At the r²SCAN level, LuAgS2 (space group C2) shows a mean Lu-site bond distance (CN = 6) of 2.687 Å. According to r²SCAN, Ba2Lu2Ag2SeS5 (space group Cm) has a mean Lu-site bond distance (CN = 6) of 2.748 Å.